DFT results

wurtzite gallium nitride, vacant gallium site next to iron incorporated on the gallium sublattice, charge -3, spin 5/2, about C1 symmetry, nucleus: Ga with 4 N at 1.92 to 1.96 Å, 3.2 Å from the atom with the most spin, the lower in isotropic coupling's size of 2 such by PBEsol on HSE06 geometries (remark: the isotropic part lacks core polarization) -> Fermi contact term for ⁶⁹Ga 9.93 MHz, anisotropic part (A∥ − a_iso)/2 of the ⁶⁹Ga hyperfine interaction 1.09 MHz